First-principles data

When CaGd2InS (P4/mmm) is calculated with DFT (PBEsol) (remark: not the ground state), the ΔE_f is -0.94 eV atom⁻¹. We ran r2SCAN-L on Cd₄Pd₂GaAl (P6̄m2) and found that its N(E) within ~0.2 eV of E_F is 0.227 states/eV per atom. We ran mTASK on A15 V₃Ir (+1.2% biaxial strain in the (111) plane) and found that its calculated E_g is 0.00 eV. In experiments on unstrained V3Ir (A15, Pm-3n), the band gap is 0 eV (a metal, no gap). We ran rev-vdW-DF2 on HfSnS₄ (P3m1) and found that its frequency of the lowest Γ-point optical mode (negative values denote imaginary frequencies) is 14.45 cm^-1. We ran MACE-MPA-0 (machine-learned potential) on ZnSnO3 (Amm2) (on the lattice of ZnGeO3) and found that its frequency of the lowest Γ-point optical mode (negative values denote imaginary frequencies) is -150.7 cm^-1. When Cd₅ZnSe₃Te₃ (P3m1) is calculated with r2SCAN+D4, the volume per atom is 30.5 Å3/atom. We ran DFT (r2SCAN) on Co₂NbV (P4/mmm) and found that its N(E) within ~0.4 eV of E_F is 1.108 states/eV per atom, its highest Gamma-point phonon wavenumber of the calculated cell is 302.4 cm^-1 and its excess enthalpy over a mechanical mixture of P4/mmm CoV and P4/mmm CoNb is 22.25 meV/atom. We ran HISS on Sr2Ir3Rh (R-3m) and found that its N(E) within ~0.2 eV of E_F is 0.519 states/eV per atom. We ran hybrid DFT (HSE06) on In₄PAsSb₂ (R3m) (at 1.5 GPa) and found that its volume per atom is 30.1 Å3/atom. We ran hybrid DFT (HSE06) on Cd₃ZnTe₃S (Pmm2) (-1% uniaxial strain along [001]) and found that its first-shell S bond distance (max.) is 2.566 Å and its mean transverse strain ε_trans is 0.389 %. We ran DFT (r2SCAN) on CuAlS2 (P63/mmc) (-1.2% uniaxial strain along [11-20]) and found that its calculated E_g^dir is 1.918 eV. In experiments on unstrained CuAlS2 (chalcopyrite, I-42d), the band gap is 3.49 eV (direct). When AlSiP (R3m) (+0.75% biaxial strain in the (11-20) plane) is calculated with DFT (PBEsol), the calculated E_g^dir is 1.734 eV. We ran MACE-MPA-0 (machine-learned potential) on Eu₆STe₅ (C2/m) and found that its B_0 is 40 GPa. When TaRu₃ (Pm3̄m) is calculated with DFT-LDA, the volume per atom is 14.1 Å3/atom. We ran DFT (PBEsol) on BaB₂GeO₆ (R3̄) (+0.75% uniaxial strain along [0001]) and found that its volume per atom is 11.7 Å3/atom. We ran PBEsol+D3(BJ) on MgSb₄O₈ (P1̄) and found that its orientationally averaged effective hole mass (harmonic average) is 1.506 m_e.